Simulation summary

When N_O in amorphous In-Ga-Zn-O (In:Ga:Zn = 1:4:1) is calculated with r2SCAN (remark: a learned potential made the glass; not checked against measurements, and a related check on crystals missed; a single hole may be bound too weakly), the standard deviation over sites of the effective correlation energy U is 0.55 eV.
We ran transition-state theory on rev-vdW-DF2//r²SCAN+rVV10 on the reaction O-H* + Ta(NMe2)5 → O-Ta(NMe2)4* + HNMe2 (Ta(NMe2)5 = pentakis(dimethylamido)tantalum) on Cu2O(100) with 5.6 bridging OH per 100 Å² (model for the native oxide on copper) (1.43 nm² supercell, gas pressure 10 Pa) (remark: this method missed its lab check on sticking probabilities) and found that its log10(r_net / s⁻¹) per site at 150 °C, competing reactions neglected is 2.2, its log10(r_net / s⁻¹) per site at 250 °C, competing reactions neglected is 1.0, its log10(r_net / s⁻¹) per site at 350 °C, competing reactions neglected is 0.2 and its log10(r_net / s⁻¹) per site at 450 °C, competing reactions neglected is -0.3.
We ran ωB97M(2)//PBE0-D3(BJ) on the gas-phase reaction Ge(NEt2)4 + HF → GeF(NEt2)3 + HNEt2 (remark: not checked against measurements; the reactants first form a complex; the barrier from the reactants' complex may be much higher) and found that its single-step enthalpy barrier at 298 K from separated reactants is -1.7 kJ mol⁻¹.
We ran r²SCAN with semicore states on a Zn atom (bonded to 4 O at 1.95 to 2.01 Å) in a-In-Zn-O (cation ratio In:Zn = 1:1) (quenched structure 2, no defects) (remark: such values missed their lab check; a learned potential made the glass) and found that its C_Q(⁶⁷Zn) is 35.5 MHz.
We ran r²SCAN+rVV10 on a freestanding HfO2 membrane with (001) faces and 4 cation layers, derived from the monoclinic P21/c polymorph (H2O uptake: 2 per 26 Å² per face) (remark: not checked against measurements) and found that its E_form from bulk monoclinic P21/c and free molecular H2O at 0 K is -15.2 meV per cation.
When the elementary step CH3N(CH2)CHO* + * → CH3NCHO* + CH2* on Cu(111) is calculated with r²SCAN+rVV10//rev-vdW-DF2 (remark: not checked against measurements), the ΔE_rxn (species adsorbed separately) is 0.14 eV.
When Si randomly substituted for Mo in Mo (Im-3m) (concentration of 6.0 per 100 host sites) is calculated with LDA on PBEsol geometries, the g(EF), electronic density of states per atom at the Fermi level is 0.57 states/(eV atom).
When Gd-doped layered hexagonal Ga0.75Sc0.25N (2.08% of cation sites, layers held flat) (σ = 0, single SQS configuration, Ga35Sc12GdN48) is calculated with PBEsol (remark: not checked against measurements), the ΔE vs. wurtzite (B4) is 240.1 meV per formula unit.
When HfO2 in the polar orthorhombic phase (space group Pca2_1, No. 29) with uncompensated V_O on 1.56% of O sites (fully relaxed Hf32O63 supercell) is calculated with PBEsol (remark: not checked against measurements), the a lattice parameter is 5.227 angstrom, the cell parameter b is 5.017 angstrom and the c-axis lattice parameter is 5.033 angstrom.
We ran r²SCAN on r²SCAN+rVV10 geometries on a C atom (in C2F3O2; bonded to 2 O and C) of reacted CF3COOH (split into C2F3O2 (on Si) and H (on O)) on dehydrated amorphous SiO2 with strained, exposed Si sites and 1.4 free OH/nm² (coverage = 0.69/nm2) (remark: one small patch, and a learned potential made the glass; the surface is metastable, as it has a lower form; other products may be lower) and found that its ground-state partial charge on C from Bader analysis is 1.71 e.
We ran harmonic transition-state theory on r²SCAN+rVV10//rev-vdW-DF2 on the reaction hfac* + N2H4* → Hhfac* + NH2NH* on Ru(0001) (Hhfac: hexafluoroacetylacetone (enol), hfac: hexafluoroacetylacetonate) (remark: the same calculation in rev-vdW-DF2 missed its lab check on barriers) and found that its log10 of the reverse rate constant in s⁻¹ at 300 °C, per site at unit coverages is 8.1.
We ran ωB97M-V//r²SCAN+rVV10 on the etch step (*Ge)2(*SiH)GeH + H2O(g) → (*Ge)(*SiH)GeH(OH) + *GeH (H2O breaking the Ge-Ge back bond) on H-terminated Si0.5Ge0.5(100)-(2×1) surface with one H per dimer atom (A = 1.22 nm² per surface cell) (remark: r2SCAN+rVV10 missed its lab check on barriers; one random arrangement of the alloy) and found that its activation energy from the adsorbed state is 1.86 eV, its TS energy relative to separated reactants is 1.61 eV, its barrier height for the reverse reaction is 0.89 eV and its maximum energy climb along the reaction path, from any state to a later one is 1.86 eV.
When a single gas-phase pair of neutral Se and Y atoms (head-on approach along the lowest potential curve found, at the stated c.m. energy) is calculated with scalar-relativistic Hartree-Fock (remark: not checked against measurements), the closest-approach distance at 1 eV is 1.945 angstrom, the closest-approach distance at 3 eV is 1.868 angstrom, the closest-approach distance at 10 eV is 1.696 angstrom, the closest-approach distance at 30 eV is 1.453 angstrom, the closest-approach distance at 100 eV is 1.140 angstrom and the closest-approach distance at 300 eV is 0.867 angstrom.
When Cl substituting for Ru at the coincidence interface of RuAl(110) with Ta-terminated WC-type TaN(0001) (one solute atom per 1.51 nm², matched at 6:10 surface cells, rotated by 24.7°, TaN strained by 1.6% and -0.5%) is calculated with PBEsol (remark: not checked against measurements; an idealized interface, with no sites tried inside the TaN), the min E_seg vs. substitutional solute in bulk RuAl (E_seg < 0: segregation favored) is -0.77 eV.
When the gas-phase dissociative ionization e⁻ + ZnEt(SMe) → Zn(SMe)⁺ + C2H5 + 2 e⁻ is calculated with B2GP-PLYP-D3(BJ)//ωB97X-D3(BJ) (remark: not checked against measurements), the 0 K thermochemical threshold energy is 10.52 eV.
When a vanadium dopant on a Si site in 4H-CSi (4H, site Si_k, q = -1, 2S = 2) is calculated with HSE06 (remark: from a small supercell, whose images affect the defect strongly), the smallest eigenvalue of the on-site force-constant matrix of V is 16.5 eV/Å², the V self-force constant in the principal direction of intermediate stiffness is 21.2 eV/Å² and the largest eigenvalue of the on-site force-constant matrix of V is 21.2 eV/Å².
When Y_Ga at the (10-10) IDB* inversion domain boundary in GaN (gallium nitride) (P6_3mc) (in the q = 0 charge state) is calculated with r2SCAN (remark: not checked against measurements), the segregation energy at the site closest to the fault plane (negative = bound) is -0.142 eV.
We ran BEEF-vdW on rescaled rev-vdW-DF2 geometries on the CsCl-type RuSi(110) slab with one Ta-for-Si substitution 4.2 Å below its Ru/Si-terminated surface (remark: the same calculation in rev-vdW-DF2 missed its lab check on pure metals) and found that its substitution energy E_sub (Ta on the Si site, elemental solid reference states) is 0.47 eV.
We ran LAK on r²SCAN geometries on an O atom (bonded to 3 In at 2.04 to 2.13 Å) (the higher in coupling of 2 such) in low-density non-crystalline InGaZnO4 (mass density 4.75 g/cm³) (quenched structure 4, no defects) (remark: such values missed their lab check; a learned potential made the glass) and found that its C_Q(¹⁷O) is 4.56 MHz.
When the aqueous-phase reaction between NH2OH and Si(OH)(OSiH3)3 forming Si(OH)(ONH2)(OSiH3)2 and SiH3(OH) (undissociated solutes at 1 mol L⁻¹ in pure water, no explicit solvent molecules) is calculated with ωB97M-V/SMD//B3LYP-D4 (remark: checked against only a few measurements), the ΔG at 25 °C is 15.9 kJ mol⁻¹ and the electronic reaction energy is 14.3 kJ mol⁻¹.
When an isolated pair of neutral Mn and W atoms (lowest electronic state found, positive if the W end is positive) is calculated with scalar-relativistic r²SCAN, the μ at 0.7 Å separation is 0.62 D, the μ at 0.8 Å separation is -0.60 D, the μ at 0.9 Å separation is -0.55 D, the μ at 1 Å separation is -0.54 D, the μ at 1.1 Å separation is -0.55 D and the μ at 1.2 Å separation is -0.52 D.
We ran ωB97M-V//ωB97X-D3(BJ) on the gas-phase EI fragmentation pathway SbClBr2 + e⁻ → SbClBr + Br⁺ + 2e⁻ (remark: not checked against measurements) and found that its 0 K thermochemical threshold energy is 14.37 eV.
When an ordered monolayer of the carboxylic acid C9H18O2 (R-COOH → RCOO* + ½ H2, R = octyl) on unfunctionalized TiN(100) (1-molecule cell, 3.74 molecules/nm²) is calculated with BEEF-vdW on rev-vdW-DF2 geometries (remark: this kind of calculation missed its lab check; such changes were mostly too negative), the work function change upon coating is 0.28 eV.
When Al(CH3)Cp adsorbed on Al/Ni-terminated NiAl(110) is calculated with r²SCAN+rVV10//rev-vdW-DF2 (remark: the same calculation in rev-vdW-DF2 missed its lab check), the formation energy (reference species: Al(s), CH4(g), H2(g)) is 5.89 eV.
We ran RPBE//r²SCAN+rVV10 on the etch step *ZrF5 + *O + HF(g) + H2O(g) → *ZrF5-F + *O-H + H2O(g) (HF splitting its H-F bond over ZrF5 and O, with H2O as the proton's relay) on F-covered monoclinic ZrO2(-111), 18.0 F atoms/nm² (A = 1.33 nm² per surface cell) (remark: not checked against measurements; a barrierless path may exist; a higher saddle may lie on the way; other bonds change too; the product is barely a minimum; the product isn't quite the equation's; the saddle covers only a later part of the step; the saddle covers only part of the step; the saddle may be that of another motion; the surface is metastable, as it has a lower form) and found that its transition-state energy relative to the adsorbed products is -0.17 eV.
We ran r²SCAN+rVV10 on a single layer of In2S3 adopting an α-In2Se3-type lattice (at +1% biaxial strain, uniform polarization reversal at fixed lattice, starting with the fourfold metal below and sixfold above, s is the path length over all atoms) (remark: not checked against measurements) and found that its energy relative to the start at s = 2.17 Å is 5.9 meV per 5-atom cell and its energy relative to the start at s = 2.45 Å is 3.6 meV per 5-atom cell.
We ran r²SCAN + spin-orbit coupling on B19 IrMo (r²SCAN meta-GGA geometry, axes labelled c, a, b from longest to shortest) and found that its a-axis ρ₀λ figure of merit in the constant-mean-free-path approximation is 7.53 ×10⁻¹⁶ Ω m², its product of bulk resistivity and electron mean free path for current along b, with constant mean free path is 6.29 ×10⁻¹⁶ Ω m², its ρ₀λ product along c (constant mean free path approximation) is 8.58 ×10⁻¹⁶ Ω m² and its resistivity × mean free path (constant MFP, based on direction-averaged conductivity) is 7.35 ×10⁻¹⁶ Ω m².
We ran r2SCAN on an O atom (bonded to 1 In, 1 Ga and 1 Zn at 1.81 to 2.09 Å) in amorphous 2:1:1 indium-gallium-zinc oxide (quenched structure 2, no defects) (remark: such values missed their lab check; a learned potential made the glass) and found that its C_Q(¹⁷O) is 5.86 MHz and its EFG asymmetry parameter η is 0.49.
We ran optB88-vdW//rev-vdW-DF2 on the reaction (Cp)* → cyclo[CCHCHCHCH]* + H* on Si-terminated PtSi(011) (axes b < a < c) (remark: not checked against measurements) and found that its ΔE_rxn (species adsorbed separately) is -0.17 eV.
When freestanding 2H-WSe2 (monolayer, 4% biaxial tensile strain) with one W interstitial inside the sheet is calculated with r²SCAN+rVV10 (remark: the same atoms are lower as another defect; such values missed their lab check), the (0/-1) thermodynamic transition level above the valence band edge is 1.29 eV, the (0/-1) thermodynamic transition level below the conduction band edge is -0.17 eV and the (0/-1) charge transition level relative to the vacuum level is -4.12 eV.
We ran ωB97M-V/SMD//B3LYP-D4 on the aqueous cleavage of the Si-N bond of Si(OH)-NH at a corner of the cage Si4(NH)6, whose other corners bear H (a cluster model of silicon nitride) by water (helped by H3PO4) (3 further explicit waters, etchant at 1 mol/L, associative path) (remark: this method missed its lab check) and found that its reactant complex (RC) electronic energy relative to infinitely separated reactants is -81.6 kJ mol⁻¹, its electronic energy of the first transition state (Si-O bond formation) relative to the separated reactants is -57.3 kJ mol⁻¹, its electronic energy change from the separated reactants to the first intermediate (adduct) is -105.5 kJ mol⁻¹, its ΔE_elec of the H-transfer transition state TS2 vs. separated reactants is -67.0 kJ mol⁻¹, its electronic energy of the second intermediate (adduct) relative to the isolated reactants is -111.7 kJ mol⁻¹ and its electronic energy of TS3 (Si–O bond formation) relative to separated reactants is -61.2 kJ mol⁻¹.
We ran LAK on r²SCAN geometries on an O atom (bonded to 3 In at 2.05 to 2.15 Å) in amorphous 10:1:1 indium-gallium-zinc oxide (quenched structure 2, no defects) (remark: such values missed their lab check; a learned potential made the glass) and found that its C_Q(¹⁷O) is 4.40 MHz.